Calculated properties

| Formula | Method | Remark | Surface exchange barrier [eV] |
|---|---|---|---|
| isolated Mo adatom on Ti(0001) under 1.5% biaxial tensile strain | PBEsol | not checked against measurements; functionals disagree on its spin | 0.370 |
| single Mo adatom on W(110) with 0.25 ML Bi substituted into the top layer | PBEsol | not checked against measurements; the adatom is metastable, as it's lower once it enters or rearranges the surface; it may sink or react before it hops; the added element's arrangement is assumed | 0.759 |